La$_{2}$Pd$_{6}$P in R$\bar{3}$m, No. 166 was studied in DFT (PBEsol), where its calculated electronic band gap equals 0.00 eV.

Within PBEsol+SOC, VCr$_{2}$Pt$_{8}$ in Immm, No. 71 is found to have a calculated electronic band gap of 0.00 eV.

Within r2SCAN meta-GGA, the (010) face of Cd$_{3}$Zn$_{2}$S$_{3}$Te$_{2}$ in Cm, No. 8 (film thickness 6.3 Å) is found to have a calculated electronic band gap of 2.20 eV.

Within HISS+SOC, the (110) face of TiIrZn$_{2}$ in F$\bar{4}$3m, No. 216 (film thickness 6.5 Å) is found to have a calculated electronic band gap of 0.00 eV.

Within HSE06 hybrid DFT, a (010)-oriented film of IrGa$_{2}$O$_{6}$ (≈10-Å-thick layer with the outermost O substituted by Se, indices in the ordered crystal's lattice basis) is found to have a calculated electronic band gap of 0.00 eV.

The (010) surface of Ga3AlSeTe5 in Cm (6.2 Å film) was studied in HISS, where its calculated electronic band gap equals 2.18 eV.

PdAuSn in I4mm, No. 107 was studied in HSE06 hybrid DFT, where its calculated electronic band gap equals 0.00 eV.

Ti$_{6}$MoCu in I4/mmm, No. 139 was studied in r2SCAN meta-GGA, where its calculated electronic band gap equals 0.00 eV.

Within DFT (PBEsol), the (11$\bar{2}$0) face of AgCu in R$\bar{3}$m, No. 166 (film thickness 4.1 Å) is found to have a calculated electronic band gap of 0.00 eV.

The (001) face of HfFe$_{4}$Ge$_{6}$ in I$\bar{4}$2m, No. 121 (film thickness 13.0 Å) was studied in HSE06 hybrid DFT, where its calculated electronic band gap equals 0.64 eV.

The (10$\bar{1}$0) face of FeAl$_{6}$Ge$_{2}$ in P$\bar{6}$2m, No. 189 (film thickness 17.5 Å) was studied in HSE06 hybrid DFT, where its calculated electronic band gap equals 0.00 eV.

PrMnSi in P4/nmm, No. 129 was studied in r2SCAN meta-GGA, where its calculated electronic band gap equals 0.00 eV.

Within DFT-LDA, CrAsTe in Pca2$_{1}$, No. 29 is found to have a calculated electronic band gap of 0.52 eV.

Within HSE06 hybrid DFT, In$_{3}$AlGaSbAs$_{4}$ in Cm, No. 8 is found to have a calculated electronic band gap of 0.55 eV.

The (010) face of K$_{2}$HgTe$_{2}$ in C2/m, No. 12 (film thickness 10.6 Å) was studied in HISS, where its calculated electronic band gap equals 2.81 eV.

Within HSE06 hybrid DFT, LaRhIn in P$\bar{6}$2m, No. 189 is found to have a calculated electronic band gap of 0.00 eV.

CuAsTe3 in Cmc21 was studied in HSE06 hybrid DFT, where its calculated electronic band gap equals 0.30 eV.

Within r2SCAN+rVV10, a two-dimensional (2D) nanosheet of MgMn$_{2}$O$_{8}$ in P$\bar{3}$m1, No. 164 (3-layer slab) is found to have a calculated electronic band gap of 1.90 eV.

Within HISS, SrInAlS$_{4}$ in P4/nbm, No. 125 is found to have a calculated electronic band gap of 3.86 eV.

V3SiC in Cmcm was studied in HISS, where its calculated electronic band gap equals 0.00 eV.

Within rMS-RPBEl, AuHf in P4/nmm, No. 129 is found to have a calculated electronic band gap of 0.00 eV.

Within HSE06 hybrid DFT, the (001) face of RuP$_{3}$ in P$\bar{1}$, No. 2 (film thickness 18.1 Å) is found to have a calculated electronic band gap of 0.00 eV.

The (010) face of Ba$_{2}$Cu$_{2}$HfS$_{5}$ in C2/m, No. 12 (film thickness 3.9 Å) was studied in HSE06 hybrid DFT, where its calculated electronic band gap equals 2.94 eV.

The (10$\bar{1}$0) face of NbMnAs in P$\bar{6}$2m, No. 189 (film thickness 22.3 Å) was studied in HSE06 hybrid DFT (remark: not the ground state), where its calculated electronic band gap equals 0.00 eV.

Within HSE06 hybrid DFT, a (110) film of TiVO4 (about 14 Å thick ({112} on the underlying tetragonal axes), with Se for the outermost O) is found to have a calculated electronic band gap of 0.00 eV.

The (010) face of MoCoNi$_{2}$Si$_{5}$ in Imm2, No. 44 (film thickness 3.8 Å) was studied in DFT (PBEsol), where its calculated electronic band gap equals 0.00 eV.

Within HSE06 hybrid DFT, the (100) face of CaPtPdGa$_{2}$ in P4/nmm, No. 129 (film thickness 6.1 Å) is found to have a calculated electronic band gap of 0.00 eV.

Within N12-SX, the (100) face of NaBaAgSnSe$_{4}$ in I$\bar{4}$, No. 82 (film thickness 11.1 Å) is found to have a calculated electronic band gap of 2.30 eV.

Within HSE12s, the (010) face of CsSnF$_{2}$Br in Cm, No. 8 (film thickness 7.1 Å) is found to have a calculated electronic band gap of 4.07 eV.

The (100) face of TaNiP in Pnma, No. 62 (film thickness 12.1 Å) was studied in HISS, where its calculated electronic band gap equals 0.00 eV.

Within sX-LDA, the (100) face of Ga$_{5}$As$_{4}$Sb in I$\bar{4}$, No. 82 (film thickness 9.1 Å) is found to have a calculated electronic band gap of 1.15 eV.

Within HSE12s, GaP in P4$_{2}$/mnm, No. 136 is found to have a calculated electronic band gap of 1.86 eV. In experiments on GaP (phase not stated), the band gap is 2.34 eV (indirect, valence band top at zone centre to X).